Q: What does PBEsol give for a neutral aluminum antisite on the iridium site in LaIr2Al3 [Cmcm] (24-site supercell, all Δμ = 0 relative to the elemental phases)?
A: The energy of formation is 1.45 eV.